Simulation summary

orthorhombic Zn₅Au₄La₂ in Fmmm; r²SCAN; closest Au–Zn contact distance 2.60 Å; closest La–Au contact distance 3.15 Å